Relaxed structures from a DFT study of interstitial O near the interface of Al2O3 on Si(001)

They can include metastable forms and reference structures, such as a clean host or a free molecule. Learned potentials proposed many of the starting structures, and made any amorphous part.

A periodic cell (Al54H4O94Si104, charge -2), relaxed in HSE06:
256
Lattice="10.8885 0 0 0 10.8885 0 0.0498 0.3116 31.9149" pbc="T T T"
O 9.708 1.622 0.081
O 1.439 4.219 0.093
O 3.984 7.026 0.191
Si 8.317 2.54 0.526
Si 0.187 5.246 0.511
Si 5.062 5.849 0.521
Si 5.978 10.372 0.464
Si 2.513 3.134 0.738
Si 2.978 8.197 0.718
Si 7.715 8.726 0.679
Si 10.668 0.398 0.803
Si 6.812 1.302 1.826
Si 1.319 6.917 1.819
Si 6.755 6.931 1.843
Si 9.511 4.131 1.873
Si 4.066 4.295 2.005
Si 4.258 9.65 1.973
Si 9.435 9.666 1.964
Si 1.381 1.544 2.051
Si 5.479 2.799 3.162
Si 8.168 5.564 3.167
Si 10.883 8.276 3.206
Si 2.818 0.127 3.255
Si 2.664 5.631 3.317
Si 8.14 0.125 3.373
Si 10.839 2.86 3.364
Si 5.492 8.247 3.359
Si 6.822 4.187 4.547
Si 4.127 1.508 4.62
Si 9.517 6.924 4.582
Si 1.388 9.645 4.565
Si 9.516 1.482 4.702
Si 1.343 4.236 4.669
Si 4.065 6.938 4.671
Si 6.824 9.618 4.715
Si 5.458 5.54 5.943
Si 0.038 0.105 5.966
Si 5.454 0.134 6.011
Si 2.737 2.853 5.975
Si 8.155 2.874 5.995
Si 10.875 5.598 5.997
Si 2.719 8.314 5.992
Si 8.206 8.265 6.016
Si 1.381 1.476 7.337
Si 4.106 4.208 7.326
Si 6.813 6.899 7.336
Si 9.577 9.647 7.343
Si 6.821 1.499 7.365
Si 9.527 4.224 7.353
Si 1.37 6.95 7.354
Si 4.08 9.661 7.357
Si 2.726 0.121 8.716
Si 8.215 0.129 8.693
Si 10.895 2.842 8.689
Si 5.454 2.869 8.701
Si 2.756 5.574 8.683
Si 8.18 5.574 8.717
Si 0.031 8.312 8.718
Si 5.459 8.286 8.689
Si 4.099 1.493 10.033
Si 1.381 4.212 10.025
Si 6.848 9.648 10.035
Si 9.553 1.485 10.092
Si 6.826 4.211 10.073
Si 4.114 6.922 10.069
Si 9.544 6.963 10.05
Si 1.374 9.656 10.103
Si 5.504 0.161 11.357
Si 2.724 2.831 11.376
Si 8.164 2.842 11.441
Si 0.03 5.6 11.364
Si 5.517 5.599 11.442
Si 2.745 8.274 11.428
Si 8.197 8.307 11.434
Si 10.903 0.123 11.479
Si 4.132 4.165 12.678
Si 9.536 4.275 12.705
Si 4.173 9.67 12.672
Si 1.399 1.5 12.806
Si 6.814 1.465 12.827
Si 1.363 6.913 12.789
Si 6.892 6.956 12.849
Si 9.51 9.66 12.851
Si 10.851 2.927 14.048
Si 2.803 5.497 14.013
Si 5.421 2.851 14.136
Si 5.525 8.414 14.101
Si 2.845 10.972 14.061
Si 8.271 5.566 14.213
Si 10.87 8.262 14.176
Si 8.143 11.019 14.26
Si 4.141 6.959 15.243
Si 1.438 4.16 15.383
Si 1.433 9.662 15.38
Si 4.092 1.462 15.541
Si 9.512 1.633 15.484
Si 6.804 4.192 15.48
Si 9.591 6.925 15.692
Si 6.772 9.677 15.714
Si 0.441 0.576 16.451
Si 2.156 2.243 16.595
Si 5.68 5.891 16.624
Si 2.681 8.118 16.624
Si 0.51 5.781 16.772
Si 7.961 2.739 16.951
Si 7.971 8.092 17.042
Si 5.609 0.446 17.071
O 1.567 7 17.138
O 6.835 6.91 17.228
O 7.006 1.381 17.443
H 4.867 5.333 17.713
O 3.626 8.697 17.778
H 0.092 0.248 17.85
O 2.274 2.342 18.24
O 0.42 5.024 18.214
O 8.318 3.456 18.316
O 8.528 8.737 18.404
O 5.215 0.399 18.686
Al 1.185 3.652 19.245
Al 7.098 0.873 19.34
O 1.603 10.133 19.346
O 2.618 4.735 19.404
Al 1.78 0.938 19.476
Al 3.809 8.31 19.464
O 8.855 0.602 19.551
O 5.498 7.671 19.622
O 0.445 2.091 19.706
O 5.551 4.771 19.686
Al 1.257 6.09 19.709
O 7.984 5.736 19.802
O 2.286 7.545 19.921
Al 8.671 9.659 19.949
Al 7.709 3.868 20.002
O 6.676 2.335 20.138
Al 6.312 6.221 20.131
O 10.749 7.223 20.056
O 6.921 10.207 20.265
Al 4.507 0.266 20.428
Al 4.015 4.526 20.441
Al 0.933 8.82 20.351
O 3.06 1.216 20.625
Al 9.91 1.595 20.597
O 0.516 4.687 20.613
Al 9.14 6.779 20.667
O 4.334 9.463 20.703
O 10.228 9.652 20.788
O 9.073 3.098 20.976
Al 6.052 8.751 21.036
O 8.084 8.207 21.11
O 4.409 3.201 21.505
O 3.485 5.658 21.729
Al 6.043 2.587 21.804
O 5.285 0.86 21.919
O 7.074 4.128 21.904
O 6.102 6.667 21.853
O 10.702 0.949 22.05
Al 10.528 4.704 22.105
O 9.127 5.793 22.143
O 1.433 9.146 22.104
Al 3.344 2.027 22.378
O 1.979 3.265 22.538
Al 10.744 10.019 22.526
Al 8.47 3.189 22.818
O 6.275 9.255 22.777
O 7.311 1.847 22.946
Al 2.297 4.955 22.887
Al 4.623 6.329 22.946
O 0.769 5.805 22.968
Al 8.181 8.562 22.959
O 10.256 3.302 23.127
Al 7.317 5.608 23.073
Al 6.655 11.065 23.055
Al 0.736 2.065 23.202
O 9.971 8.339 23.155
O 2.313 0.879 23.268
O 4.05 7.959 23.273
O 8.381 10.367 23.297
Al 2.456 8.697 23.441
O 5.746 5.355 23.933
O 4.542 2.645 24
Al 10.877 7.056 23.999
O 7.68 7.188 23.953
O 8.161 4.345 24.195
O 3.329 5.327 24.217
Al 4.941 9.191 24.323
O 0.044 10.557 24.273
O 5.572 10.903 24.521
O 1.438 7.854 24.605
Al 4.646 4.27 24.713
O 3.149 9.716 24.751
O 0.922 2.067 24.939
Al 9.267 10.477 24.862
Al 1.818 0.326 24.993
Al 4.66 1.357 25.202
O 10.265 6.107 25.348
Al 8.897 5.004 25.623
O 8.507 9.075 25.628
Al 7.4 7.667 25.669
O 5.692 8.268 25.654
O 3.079 1.4 25.951
O 8.608 0.64 26.142
Al 1.958 8.44 26.241
Al 1.765 2.736 26.32
O 7.706 6.043 26.402
O 5.735 1.959 26.511
O 4.466 4.305 26.472
O 1.749 4.663 26.46
O 1.337 10.166 26.516
O 3.435 7.336 26.757
O 9.848 4.189 26.884
Al 0.254 5.624 26.943
Al 3.248 5.565 26.947
Al 7.307 1.367 27.065
O 0.834 7.4 27.194
Al 8.237 9.737 27.333
O 0.544 1.964 27.372
Al 5.103 8 27.398
O 7.333 8.233 27.625
Al 4.695 2.845 27.717
O 9.937 9.637 27.838
Al 0.288 11.029 27.826
O 2.844 2.931 27.95
O 7.992 2.64 28.019
Al 9.833 2.688 27.966
Al 7.648 6.537 28.138
O 6.993 10.864 28.094
O 5.722 6.524 28.281
Al 10.64 8.099 28.422
O 4.691 9.325 28.385
O 9.49 6.778 28.453
O 0.587 5.165 28.721
O 4.397 1.269 28.819
O 3.319 5.263 28.818
O 5.66 3.725 28.941
O 10.011 1.06 28.964
Al 2.645 1.477 28.992
Al 1.934 4.13 29.041
O 1.713 10.907 29.019
Al 5.44 10.694 29.064
O 7.96 5.209 29.313
Al 7.4 3.568 29.429
Al 5.023 5.347 29.353
Al 9.834 5.308 29.551
O 9.888 3.453 29.653
O 0.431 8.537 29.911
O 1.56 2.596 29.998
Al 10.718 1.957 30.285
Al 1.302 9.879 30.398
O 5.739 10.812 30.809
O 5.433 5.501 31.025
O 7.544 3.096 31.104
O 10.259 5.916 31.149
H 8.24 8.657 31.236
O 0.438 0.34 31.252
O 2.575 9.488 31.466
H 3.38 2.796 31.599

A periodic cell (Al54H4O94Si104, charge +1, net moment 1 μB), relaxed in HSE06:
256
Lattice="10.8885 0 0 0 10.8885 0 0.0498 0.3116 31.9149" pbc="T T T"
O 1.37 4.063 0.15
Si 7.334 8.713 0.117
Si 9.8 10.643 0.052
O 4.034 7.107 0.159
Si 8.261 2.463 0.479
Si 5.057 5.876 0.526
Si 5.796 10.46 0.471
Si 0.192 5.179 0.558
Si 2.979 8.228 0.726
Si 2.382 2.932 0.827
Si 6.848 6.993 1.742
Si 1.367 6.896 1.805
Si 6.837 1.27 1.859
Si 9.528 4.034 1.863
Si 4.032 4.226 1.956
Si 4.215 9.675 2.034
Si 10.391 10.447 2.227
Si 1.223 1.342 2.262
Si 8.241 5.602 3.095
Si 5.538 2.836 3.159
Si 0.189 8.386 3.204
Si 8.359 0.219 3.329
Si 2.744 5.646 3.305
Si 5.611 8.299 3.306
Si 2.884 0.16 3.39
Si 10.869 2.903 3.454
Si 6.887 4.252 4.519
Si 9.602 7.012 4.497
Si 4.173 6.978 4.631
Si 6.994 9.664 4.63
Si 4.229 1.565 4.657
Si 1.421 4.291 4.679
Si 1.526 9.644 4.689
Si 9.549 1.576 4.805
Si 5.527 5.579 5.934
Si 0.099 0.139 5.995
Si 5.599 0.17 5.972
Si 2.805 2.897 5.989
Si 8.185 2.971 6.045
Si 0.059 5.683 5.964
Si 2.861 8.312 6.05
Si 8.292 8.294 5.99
Si 1.449 1.518 7.34
Si 4.169 4.255 7.326
Si 9.603 4.312 7.345
Si 6.887 6.941 7.314
Si 4.216 9.708 7.347
Si 9.637 9.677 7.345
Si 6.883 1.547 7.381
Si 1.446 6.981 7.364
Si 2.813 0.158 8.7
Si 8.278 0.166 8.699
Si 0.07 2.895 8.682
Si 5.499 2.904 8.713
Si 2.816 5.602 8.699
Si 8.244 5.63 8.724
Si 0.098 8.348 8.722
Si 5.551 8.322 8.699
Si 4.148 1.532 10.042
Si 1.44 4.244 10.033
Si 6.916 9.688 10.044
Si 9.612 1.533 10.077
Si 6.883 4.251 10.058
Si 4.177 6.963 10.06
Si 9.604 7.01 10.056
Si 1.444 9.701 10.082
Si 5.556 0.194 11.365
Si 2.77 2.862 11.402
Si 8.208 2.876 11.438
Si 0.077 5.627 11.369
Si 5.566 5.627 11.444
Si 2.8 8.313 11.421
Si 0.071 0.164 11.468
Si 8.253 8.344 11.453
Si 4.193 4.192 12.69
Si 9.569 4.308 12.697
Si 4.216 9.707 12.666
Si 1.429 1.535 12.812
Si 6.856 1.505 12.826
Si 1.413 6.95 12.768
Si 6.934 6.98 12.844
Si 9.558 9.713 12.844
Si 2.843 5.534 14.013
Si 10.856 2.952 14.063
Si 5.555 8.437 14.104
Si 2.887 11.009 14.063
Si 5.474 2.878 14.176
Si 8.301 5.582 14.224
Si 10.907 8.289 14.156
Si 8.172 0.166 14.271
Si 4.183 6.977 15.25
Si 1.466 9.685 15.343
Si 1.461 4.197 15.351
Si 9.508 1.669 15.515
Si 6.864 4.207 15.527
Si 4.116 1.494 15.557
Si 9.619 6.96 15.66
Si 6.787 9.707 15.702
Si 0.475 0.606 16.391
Si 2.159 2.291 16.572
Si 5.719 5.914 16.645
Si 2.693 8.145 16.61
Si 0.532 5.814 16.748
Si 7.996 8.12 17.017
Si 5.602 0.45 17.099
Si 7.965 2.728 17.059
O 1.586 7.026 17.101
O 6.874 6.934 17.247
O 6.969 1.394 17.5
H 0.151 0.3 17.811
H 4.954 5.354 17.773
O 3.597 8.714 17.797
O 2.162 2.358 18.225
O 0.435 5.054 18.185
O 8.538 8.768 18.375
O 8.304 3.349 18.477
O 5.188 0.385 18.718
Al 1.589 0.85 19.29
Al 1.016 3.629 19.257
O 1.461 10.031 19.268
Al 7.012 0.878 19.425
Al 3.722 8.247 19.456
O 8.766 0.599 19.603
O 2.448 4.66 19.63
O 5.419 7.593 19.61
O 0.316 2.042 19.67
O 5.354 4.706 19.813
Al 1.13 6.044 19.772
O 7.893 5.596 19.866
Al 8.631 9.62 19.933
O 2.223 7.472 19.979
Al 6.231 6.129 20.071
O 10.668 7.206 20.097
Al 7.644 3.762 20.16
O 6.569 2.301 20.299
O 6.894 10.143 20.286
Al 4.418 0.206 20.411
Al 0.834 8.782 20.352
O 2.873 1.046 20.501
O 0.192 4.682 20.54
Al 9.816 1.579 20.633
Al 3.867 4.419 20.591
Al 9.107 6.604 20.715
O 4.272 9.398 20.676
O 10.148 9.62 20.806
Al 6.011 8.707 20.961
O 8.06 8.089 21.078
O 9.06 3.107 21.169
O 4.108 3.018 21.628
O 6.093 6.596 21.804
O 5.234 0.718 21.896
O 10.601 0.909 22.038
Al 2.759 1.92 22.045
O 6.914 4.043 22.041
O 3.391 5.494 22.01
Al 5.833 2.488 22.058
Al 10.433 4.401 22.145
O 1.354 9.199 22.107
O 9.067 5.663 22.24
O 1.48 3.14 22.323
Al 10.613 10.014 22.52
O 6.197 9.127 22.724
Al 4.638 6.454 22.766
O 7.35 1.656 22.897
Al 8.177 8.424 22.887
Al 6.651 10.919 22.907
Al 8.307 3.105 22.972
Al 2.152 4.639 22.967
O 0.702 5.599 23.029
Al 7.201 5.557 23.102
O 9.969 8.289 23.175
O 2.136 0.912 23.325
O 3.964 7.953 23.257
O 8.324 10.197 23.252
Al 2.407 8.754 23.402
Al 0.382 1.763 23.531
O 10.05 3.142 23.45
Al 10.876 6.97 23.934
O 5.275 2.712 23.952
O 5.462 5.544 23.992
O 7.625 7.133 23.961
O 10.704 10.816 24.24
O 7.923 4.327 24.302
Al 4.956 9.17 24.27
O 2.963 4.091 24.403
O 5.716 10.815 24.488
O 1.442 7.824 24.558
Al 4.718 4.176 24.693
O 3.188 9.771 24.676
Al 9.098 10.454 24.843
Al 2.143 0.432 25.078
Al 5.065 1.41 25.079
O 1.023 2.025 25.298
O 10.226 6.114 25.327
Al 8.832 5.048 25.582
O 5.674 8.283 25.646
O 3.437 1.567 25.695
Al 7.365 7.666 25.654
O 8.535 9.017 25.704
Al 2.29 3.142 25.84
O 8.514 0.555 26.209
Al 1.949 8.394 26.195
O 7.698 6.085 26.444
O 1.417 10.184 26.414
O 5.867 2.007 26.547
O 4.438 4.315 26.467
O 1.813 4.888 26.512
O 9.824 4.201 26.799
O 3.427 7.416 26.757
Al 0.244 5.691 26.883
Al 3.338 5.678 27.051
O 0.741 7.466 27.142
Al 7.322 1.341 27.194
Al 5.154 8.094 27.421
Al 8.203 9.734 27.366
Al 4.688 2.843 27.643
O 2.672 2.874 27.721
O 7.22 8.267 27.665
Al 0.384 10.831 27.716
Al 9.638 2.967 27.992
O 9.921 9.689 27.965
O 7.932 2.617 28.189
Al 7.588 6.569 28.172
O 7.014 10.864 28.239
O 10.592 1.502 28.276
O 5.621 6.522 28.254
O 4.66 9.394 28.407
Al 10.619 8.086 28.46
O 9.396 6.87 28.57
O 4.382 1.337 28.701
O 0.469 5.168 28.652
O 3.262 5.244 28.828
Al 2.663 1.514 28.915
O 5.554 3.758 28.926
Al 1.86 4.143 28.862
O 1.779 10.907 28.905
Al 5.396 10.757 29.113
O 7.937 5.189 29.275
Al 4.949 5.377 29.389
Al 7.228 3.621 29.514
Al 9.786 5.371 29.619
O 9.878 3.461 29.696
O 0.653 8.458 29.81
O 1.598 2.626 29.89
Al 10.796 1.98 30.123
Al 1.398 9.859 30.311
H 6.957 8.37 30.762
O 0.163 11.124 30.832
O 5.504 11.081 30.835
O 5.433 5.537 31.014
O 7.404 3.225 31.167
O 10.305 5.927 31.178
O 2.545 9.598 31.529
O 8.784 9.819 31.555
O 9.455 1.692 31.667
H 3.205 2.528 31.693

A periodic cell (Al54H4O94Si104, charge -1, net moment 1 μB), relaxed in HSE06:
256
Lattice="10.8885 0 0 0 10.8885 0 0.0498 0.3116 31.9149" pbc="T T T"
O 9.708 1.623 0.082
O 1.441 4.222 0.091
O 3.984 7.026 0.193
Si 8.318 2.541 0.52
Si 0.187 5.247 0.505
Si 5.062 5.849 0.517
Si 5.98 10.372 0.455
Si 2.514 3.133 0.729
Si 2.977 8.198 0.713
Si 7.717 8.724 0.67
Si 10.667 0.398 0.797
Si 6.812 1.301 1.819
Si 1.318 6.918 1.813
Si 6.755 6.932 1.836
Si 9.511 4.131 1.867
Si 1.381 1.545 2.044
Si 4.064 4.295 2
Si 4.26 9.651 1.967
Si 9.433 9.665 1.958
Si 2.818 0.127 3.247
Si 5.479 2.797 3.155
Si 8.167 5.564 3.16
Si 10.882 8.276 3.199
Si 2.662 5.631 3.312
Si 8.138 0.125 3.366
Si 10.839 2.86 3.357
Si 5.492 8.247 3.353
Si 6.822 4.186 4.537
Si 4.127 1.508 4.611
Si 9.517 6.923 4.573
Si 1.388 9.644 4.554
Si 9.516 1.481 4.692
Si 1.342 4.235 4.661
Si 4.064 6.938 4.662
Si 6.823 9.617 4.707
Si 5.458 5.538 5.936
Si 0.036 0.103 5.959
Si 5.452 0.133 6.005
Si 2.736 2.852 5.969
Si 8.154 2.873 5.988
Si 10.873 5.597 5.992
Si 2.718 8.314 5.986
Si 8.205 8.264 6.011
Si 1.379 1.474 7.326
Si 4.104 4.207 7.316
Si 9.525 4.222 7.344
Si 1.369 6.949 7.344
Si 6.811 6.897 7.326
Si 9.577 9.645 7.334
Si 4.079 9.66 7.349
Si 6.82 1.498 7.354
Si 2.723 0.121 8.713
Si 8.213 0.128 8.687
Si 10.894 2.839 8.685
Si 5.452 2.867 8.696
Si 2.754 5.573 8.678
Si 8.176 5.572 8.714
Si 0.03 8.31 8.714
Si 5.458 8.283 8.685
Si 4.099 1.492 10.024
Si 1.379 4.21 10.015
Si 9.543 6.961 10.041
Si 6.847 9.647 10.026
Si 9.551 1.483 10.082
Si 6.824 4.207 10.065
Si 4.112 6.92 10.061
Si 1.373 9.654 10.094
Si 5.503 0.159 11.355
Si 2.722 2.83 11.376
Si 8.162 2.84 11.441
Si 0.027 5.595 11.362
Si 5.511 5.595 11.444
Si 2.745 8.272 11.428
Si 8.197 8.306 11.433
Si 10.9 0.12 11.477
Si 4.131 4.16 12.678
Si 9.535 4.271 12.7
Si 4.172 9.67 12.665
Si 1.396 1.497 12.796
Si 6.811 1.464 12.82
Si 1.36 6.91 12.779
Si 6.89 6.951 12.838
Si 9.508 9.661 12.845
Si 2.796 5.495 14.024
Si 5.419 2.848 14.148
Si 10.846 2.92 14.054
Si 5.526 8.416 14.106
Si 2.845 10.972 14.063
Si 8.268 5.564 14.216
Si 10.869 8.257 14.178
Si 8.139 11.017 14.265
Si 4.15 6.95 15.233
Si 1.438 4.144 15.383
Si 1.43 9.661 15.369
Si 4.089 1.457 15.543
Si 9.509 1.624 15.484
Si 6.807 4.189 15.476
Si 9.59 6.921 15.683
Si 6.77 9.679 15.713
Si 0.432 0.56 16.468
Si 2.151 2.23 16.615
Si 5.678 5.887 16.638
Si 2.686 8.117 16.629
Si 0.512 5.774 16.783
Si 7.958 2.735 16.968
Si 5.607 0.448 17.093
O 1.571 6.995 17.107
Si 7.973 8.09 17.055
O 6.835 6.91 17.215
O 7 1.384 17.444
H 4.868 5.324 17.725
O 3.634 8.695 17.774
H 0.063 0.213 17.856
O 2.284 2.338 18.248
O 0.421 5.019 18.215
O 8.321 3.465 18.317
O 8.534 8.74 18.404
O 5.209 0.397 18.695
Al 1.181 3.651 19.261
O 1.608 10.132 19.335
Al 7.096 0.869 19.368
O 2.612 4.734 19.412
Al 1.78 0.933 19.5
Al 3.819 8.308 19.468
O 8.852 0.601 19.555
O 5.508 7.674 19.606
O 0.439 2.085 19.694
O 5.538 4.782 19.678
Al 1.264 6.088 19.744
O 7.984 5.74 19.802
O 2.289 7.546 19.908
Al 7.714 3.872 20.017
Al 8.671 9.656 19.963
O 6.675 2.343 20.137
Al 6.31 6.222 20.134
O 10.754 7.221 20.062
O 6.919 10.197 20.267
Al 0.938 8.823 20.353
Al 4.501 0.258 20.451
Al 4.012 4.529 20.45
O 3.06 1.214 20.64
Al 9.91 1.592 20.603
O 0.508 4.682 20.619
Al 9.143 6.778 20.677
O 4.337 9.453 20.712
O 10.235 9.656 20.784
O 9.074 3.094 20.978
O 8.092 8.208 21.114
Al 6.055 8.732 21.055
O 4.41 3.202 21.506
O 3.479 5.665 21.732
Al 6.044 2.591 21.809
O 6.093 6.692 21.847
O 5.296 0.861 21.921
O 7.075 4.136 21.898
O 10.717 0.95 22.044
Al 10.532 4.705 22.122
O 9.127 5.789 22.147
O 1.44 9.15 22.101
Al 3.348 2.041 22.4
O 1.979 3.273 22.545
Al 10.748 10.021 22.53
Al 8.472 3.191 22.825
O 6.286 9.26 22.786
O 7.311 1.854 22.948
Al 2.298 4.962 22.901
O 0.771 5.812 22.97
Al 4.619 6.337 22.953
Al 8.187 8.57 22.971
O 10.257 3.298 23.131
Al 7.325 5.612 23.081
Al 6.663 11.069 23.064
Al 0.74 2.063 23.21
O 9.977 8.341 23.153
O 2.316 0.885 23.274
O 4.053 7.97 23.273
O 8.394 10.378 23.291
Al 2.459 8.708 23.445
O 5.748 5.355 23.922
O 4.538 2.649 23.998
Al 10.881 7.064 24.008
O 7.684 7.189 23.954
O 8.163 4.348 24.197
O 3.338 5.34 24.22
Al 4.943 9.197 24.331
O 0.05 10.563 24.272
O 5.578 10.909 24.524
O 1.442 7.863 24.608
Al 4.652 4.275 24.716
O 3.155 9.726 24.752
O 0.924 2.07 24.945
Al 9.273 10.488 24.864
Al 1.824 0.33 25.001
Al 4.662 1.361 25.206
O 10.266 6.11 25.349
Al 8.899 5.006 25.627
O 8.503 9.085 25.619
Al 7.402 7.67 25.674
O 5.693 8.268 25.655
O 3.082 1.407 25.955
O 8.616 0.653 26.139
Al 1.959 8.443 26.248
Al 1.766 2.742 26.325
O 7.705 6.044 26.401
O 5.738 1.968 26.509
O 4.468 4.311 26.472
O 1.75 4.667 26.46
O 1.339 10.169 26.517
O 3.435 7.339 26.758
O 9.851 4.192 26.887
Al 0.255 5.627 26.947
Al 3.249 5.569 26.95
Al 7.309 1.373 27.062
O 0.835 7.402 27.196
Al 8.239 9.74 27.331
O 0.548 1.967 27.378
Al 5.1 8.001 27.398
O 7.34 8.234 27.621
Al 4.696 2.849 27.717
O 9.938 9.638 27.835
Al 0.287 11.031 27.826
O 7.993 2.643 28.019
Al 9.833 2.689 27.966
O 2.846 2.937 27.951
Al 7.649 6.538 28.138
O 6.994 10.867 28.087
O 5.724 6.529 28.282
Al 10.639 8.1 28.423
O 4.691 9.327 28.385
O 9.492 6.777 28.451
O 0.589 5.167 28.724
O 4.399 1.272 28.815
O 3.321 5.268 28.82
O 5.66 3.728 28.941
O 10.011 1.06 28.964
Al 2.646 1.479 28.988
Al 1.936 4.133 29.043
O 1.713 10.908 29.018
Al 5.44 10.697 29.056
O 7.961 5.211 29.314
Al 7.399 3.571 29.426
Al 5.025 5.349 29.351
Al 9.833 5.308 29.549
O 9.889 3.454 29.655
O 0.428 8.538 29.915
O 1.565 2.598 30.002
Al 10.722 1.959 30.28
Al 1.302 9.879 30.394
O 5.74 10.815 30.804
O 5.434 5.499 31.025
O 7.54 3.096 31.104
O 10.255 5.918 31.149
H 8.246 8.653 31.23
O 0.439 0.34 31.251
O 2.574 9.492 31.467
H 3.387 2.795 31.596
